[HSE06] interfacial Ge dangling bond (Si₂Ge back-bonds) at SiO2 on unstrained Si0.5Ge0.5(001), 0.5 Å into the Si0.5Ge0.5 from interface 2, total charge 0, reaction: Ge-H → bare Ge + H in a nearby bond (remark: one path at one site in one model; the products have a lower arrangement; this method missed its lab check): ΔE = E_final − E_initial = 1.95 eV
[r²SCAN+rVV10] Zr(NEtMe)4 adsorbed on hydroxylated bixbyite In2O3(111), with 3.4 bridging OH per nm², coverage 0.56 per nm², reacted: ZrC12H33N4 (with H from the surface, on O) (remark: not checked against measurements; other products may be lower): adsorption energy with surface reaction, referenced to the gas-phase molecule (exothermic negative) = -2.24 eV
[r2SCAN] amorphous oxide of In and Zn in the atomic ratio 1:2, O atom (bonded to 2 In and 2 Zn; 3.01 Å from the defect) at an O vacancy (charge +2; the missing O was bonded to 2 In and 2 Zn; nearest metals Zn at 2.2 Å, In at 2.5 Å, In at 2.6 Å, Zn at 2.7 Å and Zn at 3.1 Å) (remark: not checked against measurements; a learned potential made the glass; without the cell's charged background, about 0.2 eV higher per unit of positive charge; with the core hole its sign may differ): initial-state O 1s core-level binding energy shift relative to the O average in the defect-free film = 0.32 eV, ΔE_B(O 1s, initial state) with respect to the same site in the defect-free cell = 0.20 eV
[PBE0-D3(BJ)//ωB97X-D3(BJ)] post-reaction complex of the gas-phase protolysis Hf(CH3O)3I + HI → Hf(CH3O)2I2 + CH3OH, singlet (remark: not checked against measurements): enthalpy relative to the separated reactants at 298 K = -84.8 kJ mol⁻¹
[r²SCAN+rVV10 on r²SCAN geometries] initially bare Al(111), then modified (added Br: 3.6 per nm²), recoil ejection of AlBr from the surface, kick along the outward normal to the group AlBr as a whole, which has 6 Al-Al bonds to the surface and whose Al lies 2.35 Å below the highest atom, 0.83 nm² cell at 0 K (remark: the same calculation in r2SCAN missed its lab check on differences between elements' cohesive energies): unrelaxed removal energy of neutral AlBr (all atoms fixed) = 2.74 eV
[RPBE on r²SCAN geometries] IrAl (space group Pm-3m), platinum diffusion via vacancies, on Ir's site, paired with a vacancy of Ir (remark: the same calculation in r2SCAN missed its lab check; an upper bound): diffusion activation energy at constant vacancy concentration = 4.18 eV
[r2SCAN] P-4m2 Si3Ge with 1.9×10²⁰ Bi atoms/cm³ occupying 0.521% of the Si positions, ordered alloy, periodic array of neutral dopants, site beside 2 Si and 2 Ge, at the undoped r2SCAN lattice, site symmetry mm2, no spin-orbit coupling (remark: not checked against measurements; another form is close in energy, and other methods may prefer it): band velocity at the Fermi surface normalized to the undoped band's (corrected for the dopant array's band folding) = 0.96, band-unfolding weight on the Fermi surface = 94 %, Bi character of the band at the Fermi surface = 2.3 %, host band weight on the substitution site before doping (at the Fermi surface) = 0.4 %
[r²SCAN-D4//ωB97X-D3(BJ)] post-reaction complex of the gas-phase protolysis Ta(N(CH3)2)5 + CH3OH → Ta(N(CH3)2)4(CH3O) + HN(CH3)2, singlet (remark: not checked against measurements): enthalpy relative to the separated reactants at 298 K = -113.7 kJ mol⁻¹